Q: What does r²SCAN ΔSCF on r²SCAN+rVV10 geometries give for an F atom (in C4HF6; bonded to C; F-C 1.30 Å; one of 2 alike) of reacted hexafluorobutadiene (turned into C4HF6 (with H from the slab, on Hf and O)) on OH-terminated m-HfO₂(001) (7.6 bridging OH nm⁻²) (surface coverage 0.95 nm⁻²) (remark: not checked against measurements; other products may be lower)?
A: The F 1s BE shift from gas-phase C₄F₆ F bonded to C with a 1.31 Å F–C bond is -0.62 eV, the initial-state part of the F 1s shift (relative to F bonded to C in gaseous C4F6, F-C 1.31 Å) is 0.17 eV and the final-state (screening) part of the F 1s shift (relative to F bonded to C in gaseous C4F6, F-C 1.31 Å) is -0.79 eV.